Computed values

According to LDA, the (100) tetragonal Ni$_3$Ge surface (I4/mmm) (3.6 Å slab) has a work function φ of 4.85 eV.